harmonic transition-state theory on rev-vdW-DF2 predicts that Mo(NH₃)F₃* → MoF₃* + NH₃* on the Mo/N-terminated β-Mo₂N(001) surface (remark: this method missed its lab check on barriers) has a log10 of the forward rate constant in s⁻¹ (200 °C) of 2.8, a log10 of the forward rate constant in s⁻¹ (300 °C) of 4.5 and a log10 of the forward rate constant in s⁻¹ (400 °C) of 5.7.
rev-vdW-DF2 gives Mo-site Ta paired with a neighbouring Te vacancy in free-standing ML 2H-MoTe₂ (remark: not checked against measurements) a formation energy when neutral (from bcc Ta, bcc Mo and solid Te) of 2.19 eV.
DFT-r2SCAN gives a Zn atom (with a share of the trapped electrons; neighbours O at 1.92, 2.09 and 2.09 Å; nearest metal Zn at 2.32 Å; 2.51 Å from the defect) at interstitial H (charge -1; as a hydroxyl; nearest metals Zn at 2.4 Å, Zn at 2.4 Å, Zn at 2.5 Å, Zn at 2.5 Å and Ga at 2.6 Å) in amorphous InGaZnO4 of low density (4.75 g/cm³) (remark: not checked against measurements; a learned potential made the glass; it may ionize in a larger cell; metals trap two of the electrons, and in HSE06 such forms are almost never as stable as charge +1; without the cell's charged background, about 0.2 eV higher per unit of positive charge; with the core hole its sign may differ) an initial-state Zn 1s binding-energy shift (relative to its element's mean in the defect-free film) of 0.37 eV and an initial-state Zn 1s binding-energy shift (relative to the same atom without the defect) of 0.24 eV.
DD-RSH-CAM gives an O atom occupying an As lattice site in In₃AlAs₄ (P4̄3m) (an ordered alloy) a distance from the O atom to its nearest neighbour, Al (charge +1) of 1.86 Å, a displacement of the O atom from the lattice site (charge +1) of 0.14 Å, a distance from the O atom to its nearest neighbour, Al (charge -1) of 1.73 Å and a displacement of the O atom from the lattice site (charge -1) of 0.81 Å.
DFT-r2SCAN predicts that interstitial C at the metastable form of the coincidence interface of C54 TiSi2(001) with N-terminated TiN(111) (one solute atom per 1.38 nm², matched at 7:19 surface cells, rotated by 4.2°, TiN strained by -3.1% and -3.6%, with a the shortest axis and c the longest) (remark: this method missed its lab check; an idealized interface, with no sites tried inside the TiN; the clean interface may be only metastable; the fracture surfaces are metastable; the host has moments that may be an artifact; the conductor would break within itself first) has a Rice-Wang change in the work of separation per solute atom (negative if embrittling) (solute on the TiN fracture surface) of 0.03 eV and a change in the work of separation per area (solute on the TiN fracture surface) of 0.00 J/m².
ωB97M-V//ωB97X-D3(BJ) predicts that the appearance of Br⁺ from gaseous MgBr₂ under electron impact (co-products: MgBr + 2 e⁻) (remark: not checked against measurements) has a thermochemical threshold energy at 0 K of 15.80 eV.
r2SCAN+rVV10//rev-vdW-DF2 predicts that CH₂OH dissociation into CH₂ and OH on the Si-terminated (011) surface of PtSi (lattice axes b < a < c) (remark: the same calculation in rev-vdW-DF2 missed its lab check) has an activation barrier from the adsorbed reactant of 0.61 eV.
DFT-PBEsol predicts that H at the Σ9 (221)[1-10] symmetric tilt grain boundary in fcc Cu (one solute atom per 0.77 nm²) (remark: only its sign in r2SCAN was checked against measurements) has a Rice-Wang change in the work of separation per solute atom (negative if embrittling) (solute at its most stable site on either fracture surface) of -0.53 eV.
DD-RSH-CAM predicts that an Ag atom occupying a Ti lattice site in rutile (TiO₂) has a highest stable charge of 1 e and a lowest stable charge of -3 e.
ωB97M-V//ωB97X-D3(BJ) predicts that the gas-phase protolysis Ir(C2H4)2Cp + N2H4 → Ir(NH2NH)(C2H4)2 + CpH has a Eckart tunneling factor at the highest transition state (100 °C) of 1.2, a Eckart tunneling factor at the highest transition state (200 °C) of 1.1, a Eckart tunneling factor at the highest transition state (300 °C) of 1.1 and a Eckart tunneling factor at the highest transition state (400 °C) of 1.1.
DFT-r2SCAN predicts that an In atom (bonded to 6 O at 2.07 to 2.23 Å) in amorphous InGaO_x (In/Ga = 2/1) (defect-free, quenched sample 2) (remark: such values missed their lab check, which had only other elements; a learned potential made the glass; the sign means little, as η is near 1) has a quadrupole coupling C_Q of ¹¹⁵In of -159 MHz and a field-gradient asymmetry η of 0.95.
a collision-limit estimate on r2SCAN-D4//PBE0-D3(BJ) gives the gas-phase reaction Se(SiH3)Cl → SeCl + SiH3 (remark: not checked against measurements) a log10 of an upper bound on the high-pressure rate constant in s⁻¹ (200 °C) of -13.6, a log10 of an upper bound on the high-pressure rate constant in s⁻¹ (300 °C) of -8.2 and a log10 of an upper bound on the high-pressure rate constant in s⁻¹ (400 °C) of -4.5.
transition-state theory on optB88-vdW//r2SCAN+rVV10 gives the reaction Mo(cht)(CO)3 → Mo(cht)(CO)2* + CO* (Mo(cht)(CO)3 = tricarbonyl(cycloheptatriene)molybdenum) at a full inhibitor layer of aniline (bound by aniline → C6H6N* + ½ H2; 2.6 per nm²) on bare (110) face of molybdenum (1.54 nm² cell, gas at 10 Pa) (remark: not checked against measurements; a higher saddle may lie on the way; from a constrained structure, not a true saddle; with estimated vibrations) a log10 of the reverse rate constant in s⁻¹ (250 °C) of -2.2 and a log10 of the reaction probability per collision (250 °C) of -20.1.
r2SCAN+rVV10 gives Lu-doped wurtzite Ga₀.₇₅Sc₀.₂₅N with Lu on 8.33% of cation sites (stress-free, one quasi-random Ga32Sc12Lu4N48 cell) an effective coordination number of Ga of 4.0, a mean bond length of Ga of 1.961 Å, an effective coordination number of Lu of 4.0, a mean bond length of Lu of 2.155 Å, an effective coordination number of Sc of 4.0 and a mean bond length of Sc of 2.084 Å.
ωB97M-V//ωB97X-D3(BJ) predicts that gaseous CoCl2(NHMe2) (name: dichloro(dimethylamine)cobalt) (remark: not checked against measurements) has a vertical ionization energy of 9.42 eV, an adiabatic ionization energy of 9.12 eV, a vertical electron affinity of 1.24 eV, an adiabatic electron affinity (the anion is in loosely held pieces) of 1.54 eV and an anion vertical detachment energy (the anion is in loosely held pieces) of 2.97 eV.
ωB97M-V//ωB97X-D3(BJ) predicts that the CCl₂I⁺ + I + 2e⁻ channel in electron ionization of gaseous CCl₂I₂ has a thermochemical threshold energy at 0 K of 9.33 eV.
HSE06 ΔSCF on r2SCAN geometries predicts that an O atom (of a hydroxyl; neighbours Ga at 2.00 Å (which has 6 O), In at 2.18 Å (6 O), In at 2.51 Å (6 O); H at 0.993 Å; 0.99 Å from the defect) at interstitial H (charge +1; as a hydroxyl; nearest metals Ga at 2.4 Å, In at 2.6 Å, In at 2.6 Å, In at 2.9 Å and Ga at 3.2 Å) in amorphous 4:1:1 indium-gallium-zinc oxide (remark: a learned potential made the glass; without the cell's charged background, about 0.2 eV higher per unit of positive charge) has a core-level O 1s binding-energy shift (relative to its element's mean in the defect-free film) of 1.41 eV.
DFT-HSE06 predicts that Ti-alloyed polar Pca2₁ Hf₀.₅Zr₀.₅O₂ with Ti on 6.25% of cation sites (stress-free, one quasi-random Hf15Zr15Ti2O64 cell) (remark: not checked against measurements) has a lattice constant a of 5.261 Å, a lattice constant b of 5.025 Å and a lattice constant c of 5.060 Å.
HSE06-D3(BJ)//r2SCAN+rVV10 with a ωB97M-V cluster correction gives the reaction AlCl3(g) → AlCl2* + Cl* (dissociative adsorption) at two bonded surface atoms (bare Si and bare Si) on H-terminated Si(110) except at the reaction site (1.25 nm² cell) (remark: not checked against measurements) a reaction energy (from the separated reactants to the product) of -2.20 eV.
ωB97M-V//ωB97X-D3(BJ) predicts that the gas-phase dissociation Zn(NEt2)⁺ → Zn⁺ + NEt2 (remark: not checked against measurements; the ion is at best metastable) has a dissociation energy at 0 K of 2.72 eV.
r2SCAN-D4//ωB97X-D3(BJ) predicts that gaseous Si2⁺ (quartet, cation of: disilicon) (remark: the doublet is spin-contaminated, so the true gap may differ much) has an electronic energy of the doublet relative to the quartet of 0.20 eV.
a mean-field microkinetic model on rev-vdW-DF2 (worse than guessing on published processes) predicts that thermal ALD of Ir on Ir(111) from Ir(EtCp)(cod), then O2, then CH3OH (doses: 10 Pa for 2 s then 100 Pa for 10 s then 100 Pa for 10 s, with 5 s purges, cod: 1,5-cyclooctadiene) (remark: this model missed its lab check; the model has no sink for the precursor's carbon, so any that stays limits growth; no growth of Ir, with solid C favoured; that may be false, as this functional puts deposition too far uphill; not yet steady) has a net Ir growth per cycle (100 °C) of 0.00 atoms/nm².
r2SCAN-D4//ωB97X-D3(BJ) gives the gas-phase reaction CoCp(CO)2 + SiH(NH2)3 → CoH(CO)2 + Si(NH2)3(cyclo[CHCHCHCHCH]) (second reactant: a molecular model of a hydride on nitride; surface modeled: silicon nitride) (remark: not checked against measurements; the saddle lies below the separated products; another of the model's groups binds in the highest saddle, which may lie too low; part of the path wasn't followed, so the barrier may be higher) an activation enthalpy at 298 K (from separated reactants, singlet path) of 152.1 kJ/mol.
ωB97M-V/SMD//B3LYP-D4 predicts that aqueous Ge-H bond oxidation with AcOOH as the oxidant in the GeH(SiH₃)₂-H cluster used to model SiGe (3 further explicit waters, etchant at 1 mol/L, one-step oxidation) (remark: this method missed its lab check) has a Gibbs energy of the reactant complex relative to the separated reactants (25 °C) of 24.0 kJ/mol and a Gibbs energy of the product complex relative to the separated reactants (25 °C) of -332.6 kJ/mol.
DFT-r2SCAN gives a Ga atom (bonded to 4 O; 3.08 Å from the defect) at an O vacancy (charge +2; the missing O was bonded to 1 Ga and 3 Zn; nearest metals Zn at 2.2 Å, Zn at 2.4 Å, Ga at 2.4 Å, Zn at 2.6 Å and Ga at 3.1 Å) in amorphous 1:1:4 indium-gallium-zinc oxide (remark: such values missed their lab check; a learned potential made the glass) a quadrupole coupling C_Q of ⁷¹Ga of 31.6 MHz and a field-gradient asymmetry η of 0.14.
harmonic transition-state theory on optB88-vdW//rev-vdW-DF2 predicts that Al(C₂H₅)₃F* -> Al(C₂H₅)₃* + F* on γ-TiAl(110) with Al termination (remark: the same calculation in rev-vdW-DF2 missed its lab check on barriers; the surface itself rearranges; DFT didn't follow the whole path) has a log10 of the forward rate constant in s⁻¹ (200 °C) of 1.8, a log10 of the forward rate constant in s⁻¹ (300 °C) of 3.5, a log10 of the forward rate constant in s⁻¹ (400 °C) of 4.7 and a log10 of the backward rate constant in s⁻¹ (300 °C, per site at unit coverages) of 8.6.
transition-state theory on r2SCAN+rVV10 gives the reaction Ta-O + NH3 → Ta-NH2 + H-O of one molecule with one Ta-O bond in Ta₂O₅ (amorphous) (at one 2.04 Å bond picked for a low transition state, with the attacked Ta bonded to 6 O, and the leaving O to 2 Ta at an angle of 110° to the bond) (remark: not checked against measurements; a learned potential made the glass; other bonds change too; may be several orders of magnitude too high; the search is unsure in glasses with a metal; the attacked bond doesn't fully break; no tunnelling or back reaction) a log10 of the rate per bond in s⁻¹ (in equilibrium with the gas at 1 bar, 25 °C) of 1.6.
optB88-vdW//rev-vdW-DF2 gives the elementary step Ti(NH₂)* → Ti(NH)* + H* at the N/Ti-terminated (100) surface of TiN (remark: this method puts whole depositions too far uphill) a reaction energy (each species adsorbed separately) of 0.45 eV.
r2SCAN+rVV10 predicts that Ge-doped t-ZrO₂ (P42/nmc, 6.25% Ge on cation sites) (stress-free, one quasi-random Zr30Ge2O64 cell) (remark: this method missed its lab check) has an energy relative to the polar Pca21 phase of -19.9 meV per formula unit.
DFT-HSE06 predicts that a native N interstitial in wurtzite AlN (charge +2, spin 1/2, about C1 symmetry, nucleus: N with 1 N at 1.19 Å and 2 Al at 1.95 to 1.99 Å, part of the defect, 1.19 Å from the atom with the most spin) has an isotropic ¹⁴N hyperfine coupling a of 0.87 MHz, an axial ¹⁴N hyperfine coupling b (A∥ = a + 2b) of 17.4 MHz, a quadrupole coupling eQVzz/h of ¹⁴N of 5.23 MHz, a field-gradient asymmetry η of 0.23, a net spin on the atom (in its Voronoi cell) of 0.264 electrons and a net s spin on the atom (in its PAW sphere) of 0.003 electrons.
DFT-r2SCAN predicts that a Zr atom occupying an Y lattice site in cubic Y₂O₃ (Ia3̄) (in its lowest form at each charge) (remark: not checked against measurements) has a relaxation volume (charge -1, Fermi level at the valence band top) of -0.3 Å³, a relaxation volume (charge -1, Fermi level at the conduction band bottom) of -4.7 Å³, a slope of the formation energy with tensile biaxial strain in the (001) plane (charge -1, Fermi level at the valence band top, minimum over orientations) of -2 meV/%, a slope of the formation energy with tensile biaxial strain in the (001) plane (charge -1, Fermi level at the valence band top, maximum over orientations) of 5 meV/%, a slope of the formation energy with tensile strain under uniaxial stress along [110] (charge -1, Fermi level at the valence band top, minimum over orientations) of -31 meV/% and a slope of the formation energy with tensile strain under uniaxial stress along [110] (charge -1, Fermi level at the valence band top, maximum over orientations) of 35 meV/%.
DFT-r2SCAN predicts that a Zn atom (neighbours O at 1.88, 1.94, 2.01 and 2.03 Å; nearest metal In at 2.92 Å; 2.66 Å from the defect) at interstitial H (charge +1; as a hydroxyl; nearest metals Ga at 2.3 Å, Ga at 2.4 Å, Ga at 2.6 Å, Zn at 2.7 Å and In at 2.7 Å) in amorphous 2:2:1 indium-gallium-zinc oxide (remark: such values missed their lab check; a learned potential made the glass) has a quadrupole coupling C_Q of ⁶⁷Zn of -26.3 MHz and a field-gradient asymmetry η of 0.36.